First-principles data

Crystal, Symmetry, Functional, Remark, Formation energy from the elements [eV/atom]
Nb3Ta2Mo, Amm2, PET-OMat-S (machine-learned potential), -, -0.04
Zr4PtGa, I422, r²SCAN, -, -0.66
GaB2P2Sb, P3m1, HSE06, -, -0.02
NbVIr2O8, Immm, HSE06, doubtful, -1.74
HfZr4Cu, P4/mmm, HSE06, doubtful: it includes the strain energy of another functional's geometry, 0.00
TlPS2TeSe, P1, SCAN, doubtful: it includes the strain energy of another functional's geometry, -0.15
Ag2GaAl2, P2/m, GGA-PBEsol, -, 0.07
Lu6CoRhNi4, I4/mmm, MACE-MPA-0 (machine-learned potential), -, -0.53
Pd3HfSe5, R3, MACE-MPA-0 (machine-learned potential), -, -0.38
BaCa2As2, P-3m1, GGA-PBEsol, -, -1.18
Pb2SnNbO6, R3m, SOGGA, -, -1.73
Ca4BiTe2Cl, I4/mmm, GGA-PBEsol, -, -1.55
AuCd2InSe4, Cm, GGA-PBEsol, -, -0.39
ordered Cd0.5Zn0.5S0.75Se0.25, Pmm2, AM05, -, -0.64
Mn2FeSn, F-43m, r²SCAN, -, 0.13
Zr3Ti3Sn2Si, P-62m, LDA, -, -0.69